With CCSD(T)//ωB97X-D3(BJ), we obtain for the gas-phase dissociative ionization e⁻ + AlH3(py) → AlH2(py)⁺ + H + 2 e⁻ (py: pyridine) (remark: not checked against measurements) an Eth (thermochemical, 0 K) of 8.65 eV. Calculations on the gas-phase reaction Si(nPr)(OMe)3 → Si(nPr)(OMe)2 + OMe with ωB97M(2)//PBE0-D3(BJ) (remark: not checked against measurements) yield a BDE at 298 K of 511.5 kJ mol⁻¹. With PW6B95-D3(BJ)//ωB97X-D3(BJ), we obtain for the reactant complex of the gas-phase reaction HfCp2Cl2 + SiH(OSiH3)3 → Hf(Si(OSiH3)3)CpCl2 + CpH (singlet; second reactant: a molecular model of a hydride; surface modeled: silica) (remark: not checked against measurements) an enthalpy at 298 K with respect to the infinitely separated reactants of -34.1 kJ mol⁻¹. With PBEsol ΔSCF on r2SCAN+rVV10 geometries, we obtain for a Hf atom (in C6H20HfN3O3Sn; bonded to 2 O and 3 N) of the adsorbed product of the step Sn-O-H* + Hf(NMe2)4 → Sn-O-Hf(NMe2)3* + HNMe2 (earlier: SnCl4 binds at O-H and loses Cl as HCl, then H2O replaces the grafted group's Cl with OH, releasing HCl (three times)) on (101)-oriented α-cristobalite SiO2 with a single-silanol surface concentration of 4.9 × 10¹⁴ cm⁻² (adsorbate coverage of 0.61 per nm²) (remark: not checked against measurements; the product may have lower forms; less sure for a transition metal in a compound) a XPS chemical shift of Hf 4f7/2 with respect to Hf bonded to 4 N in TDMAHf vapor of 1.33 eV. Calculations on the band of the bend of NH bonded to two Si (the highest in wavenumber of 3 such; one mode per cell) at the reacting site after the step Mo(CO)6 → Mo(CO)5* + CO on β-Si3N4(0001) with NH2 and NH coverages of 6.0 and 6.0 nm⁻² (supercell cross-section 1.5 nm²) with r2SCAN+rVV10 (remark: such values missed their lab check in r2SCAN+rVV10; the product may have lower forms) yield a harmonic wavenumber of 1190 cm-1 and a harmonic freq. (deuterated, H → D) of 1013 cm-1. Calculations on the reaction Si-F + NH3 → Si-NH2 + HF of one molecule with one Si-F bond in fluorine-doped silicate glass (SiOF) with 7 at% F (Si36F8O68 supercell) (at one 1.58 Å Si–F bond selected for a low product energy, attacked Si coordinated by 1 F and 3 O, leaving F by 1 Si) with rev-vdW-DF2 on r2SCAN+rVV10 geometries (remark: barely checked against measurements; the glass is a bond-switching model; probably about 0.2 eV too low, to judge by coupled cluster on molecules) yield a transition state energy ETS (referenced to the free gas and pristine glass) of 0.59 eV and a reaction barrier measured from the molecule's most stable state beside the bond of 0.91 eV. With r2SCAN+rVV10, we obtain for Al/F co-substituted rutile TiO2 (1 Ti-site Al and 1 O-site F per 8 f.u.) (coherent (110) epitaxy on RuO2, most stable of the configurations tested, Cm) (remark: not checked against measurements) a normalised weight w_O at the valence band edge of 0.99, a Ti character of the CBM of 0.94 and an O character of the CBM of 0.06. With scalar-relativistic r2SCAN, we obtain for a single gas-phase pair of neutral He and Li atoms (lowest state found, positive when the dipole vector (− to +) points toward Li) a dipole moment at R = 1.2 Å of -3.28 D, a dipole moment at R = 1.3 Å of -3.33 D, a dipole moment at R = 1.4 Å of -3.32 D, a dipole moment at R = 1.5 Å of -3.27 D, a dipole moment at R = 1.6 Å of -3.18 D and a dipole moment at R = 1.8 Å of -2.90 D. Calculations on the gas-phase reaction GaH2(NHtBu) → GaH2 + NHtBu with ωB97M(2)//PBE0-D3(BJ) (remark: not checked against measurements) yield a BDE at 298 K of 374.5 kJ mol⁻¹. Calculations on gaseous SiHClBr (name: bromochlorosilyl radical) with ωB97M-V without VV10//ωB97X-D3(BJ) (remark: not checked against measurements) yield a mean static electronic polarisability of 9.72 Å3. Calculations on the reaction SiH2OCH(CH2N(CH3)2)(CH3)* → dmap* + SiH2* on Ni/Si-terminated NiSi(010) (axes b < a < c) (dmap: 1-dimethylamino-2-propoxide) with optB88-vdW//rev-vdW-DF2 (remark: not checked against measurements) yield a ΔE of reaction with adsorbates at infinite separation of -0.74 eV. Calculations on a surface Mo atom (bonded to 10 Mo, and to Cl of the adsorbate; level with the adsorbate-free surface's top heavy atom; one of 5 alike) beside the adsorbed product of the step SiCl4 → SiCl3* + Cl* on pristine Mo(110) (adsorbate coverage of 0.89 per nm²) with PBEsol ΔSCF on r2SCAN+rVV10 geometries (remark: its lab check passed, but had no case like this; the product may have lower forms) yield a Mo 3d5/2 binding energy (referenced to the Fermi level, calibrated to one measured line) of 227.75 eV and a Mo 3d5/2 chemical shift referenced to the substrate's own Mo 3d5/2 line of -0.15 eV.